First-principles data

Crystal	Space group	System	Functional	Result	experiment
trigonal Hf5K4O12	P-3m1	-	DD-RSH-CAM with spin-orbit coupling	calculated DD-RSH-CAM direct–fundamental gap difference Eg,dir − Eg 0.00 eV	-
SbTeSe4	P2/m	-	r²SCAN+rVV10, for the best-conducting or the mean polarisation	photon energy at which the interband ε2 reaches 1 for the best-conducting or the mean polarization 0.41 eV	-
pilsenite (Bi4Te3)	-	-	DFT (PBEsol)	volumetric mass density 8.62 g/cc; decomposition energy ΔEd (compound minus competing phases) -11 meV atom⁻¹; N(EF) 0.02 per eV per atom	density 8.45 g/cm³ (pilsenite)
tetragonal Mo2SmNaO8	I-4	temperature: 300, mass of: Na, mass: 6.9	Boltzmann equation in r²SCAN, with Na's mass set to 6.9	directionally averaged κL at room temperature from the r2SCAN phonon BTE with one element's mass altered 2.98 W m⁻¹ K⁻¹; lattice thermal conductivity along the most conductive direction at room temperature (BTE, r2SCAN, atomic mass of one element changed) 3.17 W m⁻¹ K⁻¹; r2SCAN BTE phonon thermal conductivity κph in the direction of poorest heat conduction at room temperature, with one element assigned a different mass 2.59 W m⁻¹ K⁻¹; κ_lat anisotropy ratio (max/min) at room temperature from the r2SCAN phonon BTE with mass substitution on a single element 1.22; direction-averaged κL at room temperature without isotope scattering (r2SCAN phonon BTE, modified atomic mass for one element) 3.00 W m⁻¹ K⁻¹; r²SCAN BTE mode-averaged phonon linewidth normalized by frequency at room temperature with mass substitution on one element 2.59 %	-
δ′-Ti2N	I41/amd	-	r²SCAN, from the optical spectrum	intraband plasma frequency 3.09 eV	-
PKU-5 (Al4B6O15)	-	-	r2SCAN meta-GGA	mean atomic volume 9.8 Å³/atom	-
Fe17O18	P-1	-	r²SCAN+U	net spin moment 0.00 Bohr magnetons per atom	-
hexagonal TaInS2	P-6m2	-	the Boltzmann equation for a metal (r²SCAN, scaled by Ziman's formula, with PBEsol's spin-orbit correction)	electrical resistivity due to phonon scattering at 77 K in the Ziman approximation, using r2SCAN with any correction for spin-orbit interaction 8.28 uOhm cm	-
(131)-oriented orthorhombic Al3Sc2 surface	Fdd2	-	r2SCAN meta-GGA	surface energy 1.47 J/m^2	-
VS2I2	P-1	-	r²SCAN+rVV10	largest local moment 1.06 Bohr magnetons; magnetization 0.00 T; energy by which FM order is favored over the best competing order -91 meV per magnetic atom	-
tetragonal InZn2AgTe4	I-42m	-	DD-r²SCANH with spin-orbit coupling	calculated bandgap energy 1.44 eV	-
(221)-oriented cubic ZnPtY4 surface	F-43m	-	r2SCAN meta-GGA	surface energy 1.19 J/m^2	-
tetragonal BeMgSi2P4	I-4	-	r2SCAN meta-GGA	E_f -0.44 eV/atom	-
Sr-åkermanite (MgSr2Si2O7)	-	-	r2SCAN meta-GGA	volumetric mass density 3.69 g/cc; decomposition energy ΔEd (compound minus competing phases) -18 meV atom⁻¹; cohesive energy of the solid 6.11 eV/atom	-
rhombohedral YGd3O6	R-3	-	r²SCAN, at 300 K with vibrations	r2SCAN volume at room temperature including vibrational effects 15.72 Å³/atom	-
orthorhombic BeGeN2	Pna2_1	-	r²SCAN+U	net spin moment 0.00 Bohr magnetons per atom	-
orthorhombic Ni3Co7	Amm2	-	r2SCAN meta-GGA	calculated bandgap energy 0.00 eV	-
Nd3Co2B2N3	I4/mmm	-	r2SCAN meta-GGA	bulk modulus B 179 GPa	-
orthorhombic Ni2Mg3Tb2	Cmmm	-	r2SCAN meta-GGA	London magnetic penetration depth of the defect-free crystal (r2SCAN plus any SOC correction) 54 nm; ξ_clean (r²SCAN, incl. spin-orbit coupling correction, if any) 1724 nm; electron–phonon coupling constant times mean square phonon energy (r2SCAN, including any spin–orbit correction) 102 meV²; ω_log (r2SCAN, with any SOC correction) 12.6 meV; μ₀H_c(0 K) 3 mT	-
wurtz-stannite MgCu2SiSe4	-	-	DD-RSH-CAM with spin-orbit coupling	calculated DD-RSH-CAM direct–fundamental gap difference Eg,dir − Eg 0.00 eV	-
cubic Au3Lu3Sb4	I-43d	-	HSE06 hybrid DFT	mean atomic volume 23.5 Å³/atom	-
tetragonal Ti2SrRaO6	P4/mmm	-	r²SCANh	mean atomic volume 12.5 Å³/atom	-
monoclinic Pt5B2	C2/c	-	r2SCAN meta-GGA	mean atomic volume 13.4 Å³/atom	-
monoclinic Ac2Sr3Ge4	P2_1/c	-	HSE06 hybrid DFT	calculated bandgap energy 0.68 eV	-
InGeTe	R-3m	-	r²SCAN+rVV10	E_f -0.25 eV/atom	-
Pt2TlSb3	Pm	-	r2SCAN meta-GGA	energy width of the hyperbolic regime 0.00 eV; C* (CIE L*C*h) 2; CIELAB lightness 79.9; a* (CIE 1976 L*a*b*) -1; CIELAB yellow-blue coordinate b* 1; smallest principal plasma frequency ħω_p 3.76 eV	-
Cu4O3	I41/amd	-	r²SCAN+U	bulk modulus B 137 GPa	-
tetragonal ZnLi2SiTe4	I-42m	temperature: 300, mass of: Li, mass: 63.5	Boltzmann equation in r²SCAN, with Li's mass set to 63.5	wave-like tunneling fraction of the lattice thermal conductivity at room temperature from the Boltzmann transport equation in r2SCAN with the mass of one element altered 2.50 %; 4-phonon to total scattering rate ratio τ_4ph⁻¹/τ_tot⁻¹ for heat-carrying modes with one element's mass rescaled (phonon BTE, r2SCAN, 300 K) 14.7 %; phonon MFP at 50% κL accumulation at room temperature from the r2SCAN BTE with the atomic mass of one element modified 53.3 nm; κph,a (300 K, r2SCAN BTE, modified mass for one atomic species) 4.08 W m⁻¹ K⁻¹; b-axis lattice thermal conductivity at room temperature (BTE, r2SCAN) with the atomic mass of one element changed 4.08 W m⁻¹ K⁻¹; lattice thermal conductivity along the c axis at room temperature (BTE, r2SCAN, one element's mass modified) 2.07 W m⁻¹ K⁻¹	-
monoclinic SnMg2GeN4	Pc	-	HSE06 hybrid DFT	calculated minimum direct band gap 3.05 eV	-
monoclinic Mo3K2O10	C2/c	-	r2SCAN meta-GGA	G 10 GPa; elastic modulus (E) 27 GPa	-
orthorhombic Dy3TlTe2	Immm	-	r2SCAN meta-GGA	mean free path above which phonons carry half of the heat at room temperature (Boltzmann transport, r²SCAN) 37.5 nm; r2SCAN BTE 4ph share of heat-carrying phonon scattering at room temperature 12.6 %	-
orthorhombic Ga2ZnGeN4	Pmn2_1	temperature: 600, bands: hse06, carriers: holes, doping: 19	r²SCAN's bands fitted to HSE06's (with spin-orbit coupling)	HSE06+SOC band gap of the bands used 3.24 eV	-